r²SCAN run on Fe4Si2Tm [Pnnm, #58] finished: modulus of rigidity (G) = 77 GPa, modulus of elasticity = 196 GPa
r²SCAN run on Hf5N6Na [C2/m, #12] finished: modulus of rigidity (G) = 179 GPa, modulus of elasticity = 432 GPa
r²SCAN+rVV10 run on Ag2CdSe3SnTe [Cm, #8] finished: modulus of rigidity (G) = 12 GPa, modulus of elasticity = 33 GPa
r²SCAN+U run on chromium(II) orthophosphate [P21/c, #14] finished: modulus of rigidity (G) = 46 GPa, modulus of elasticity = 120 GPa
r²SCAN run on Au2GaTe3 [Cc, #9] finished: modulus of rigidity (G) = 15 GPa, modulus of elasticity = 42 GPa
r²SCAN+rVV10 run on InAs [P4/nmm] finished: modulus of rigidity (G) = 19 GPa, modulus of elasticity = 51 GPa; vs experimental value: InAs (F-43m): Young's modulus 76 GPa (polycrystal); InAs (zincblende, F-43m): shear modulus 31.4 GPa (isotropic polycrystal average)
r²SCAN run on MgNb2B6 [P6/mmm] finished: modulus of rigidity (G) = 186 GPa, modulus of elasticity = 437 GPa
r²SCAN run on quaternary Heusler CoFeGaMn finished: modulus of rigidity (G) = 58 GPa, modulus of elasticity = 153 GPa
r²SCAN run on FeO6TaTi [P42nm, #102] finished: modulus of rigidity (G) = 104 GPa, modulus of elasticity = 271 GPa
r²SCAN run on AlBaLaO4 [P212121, #19] finished: modulus of rigidity (G) = 56 GPa, modulus of elasticity = 143 GPa
r²SCAN run on RuCuGa2 [Fm-3m] finished: modulus of rigidity (G) = 28 GPa, modulus of elasticity = 79 GPa
r²SCAN run on ScFe2BC [Cmcm] finished: modulus of rigidity (G) = 106 GPa, modulus of elasticity = 267 GPa
r²SCAN+rVV10 run on Cs2GeSe3 [C2/m, #12] finished: modulus of rigidity (G) = 7 GPa, modulus of elasticity = 17 GPa
r²SCAN run on Ga11MgNb18 [C2, #5] finished: modulus of rigidity (G) = 102 GPa, modulus of elasticity = 255 GPa
r²SCAN+rVV10 run on lithium lead triiodide [R-3, #148] finished: modulus of rigidity (G) = 7 GPa, modulus of elasticity = 20 GPa
GGA-PBEsol run on CCuNb2S2 [P3m1, #156] finished: modulus of rigidity (G) = 78 GPa, modulus of elasticity = 203 GPa
r²SCAN run on B4Ir4La [P42/n, #86] finished: modulus of rigidity (G) = 92 GPa, modulus of elasticity = 245 GPa
r²SCAN run on Ag2CdTh [Fm-3m, #225] finished: modulus of rigidity (G) = 21 GPa, modulus of elasticity = 59 GPa
r²SCAN run on Cu13Si2 [Cmcm, #63] finished: modulus of rigidity (G) = 53 GPa, modulus of elasticity = 145 GPa
r²SCAN+rVV10 run on BiLi8Sb2 [Immm, #71] finished: modulus of rigidity (G) = 20 GPa, modulus of elasticity = 49 GPa
r²SCAN+rVV10 run on Al2GeSc [I4/mmm, #139] finished: modulus of rigidity (G) = 72 GPa, modulus of elasticity = 173 GPa
r²SCAN+U run on Th2S3-type dititanium trioxide finished: modulus of rigidity (G) = 137 GPa, modulus of elasticity = 338 GPa; vs experimental value: Ti2O3 (R-3c): shear modulus 94.5 GPa
r²SCAN run on BaO8P2Zn2 [P21/c, #14] finished: modulus of rigidity (G) = 23 GPa, modulus of elasticity = 62 GPa
r²SCAN run on Ba2GaPrS5 [Fmmm, #69] finished: modulus of rigidity (G) = 33 GPa, modulus of elasticity = 84 GPa